DFT results

Within HSE06, Hg2Zn2(SO4)3 (C2/c, No. 15) is found to have a calculated bandgap energy of 4.50 eV. Within PBEsol, Li5OBr3 (Immm) is found to have a net spin moment of 0.00 μB/atom. BaCu2SeS (I4mm) was studied in r²SCAN, where its mean atomic volume equals 20.3 Å³ per atom. FeRh3 (P6_3/mmc, No. 194) was studied in r²SCAN, where its E_f equals -0.10 eV per atom. Within r²SCAN, zirconium monoboride (Cmcm, No. 63) is found to have a mean atomic volume of 13.6 Å³ per atom. ZrRuAs (P-62m) was studied in r²SCAN, where its phonon-limited resistivity along the most conductive direction at room temperature equals 106.53 μΩ-cm. Within r²SCAN, SrTm2UO7 (Cmcm, No. 63) is found to have a shear modulus G of 70 GPa. Within PBEsol, RaBaCu4As4 (Cmmm) is found to have a mass per unit volume of 7.45 g/cm3 and a DOS at the Fermi level of 0.47 per eV per atom.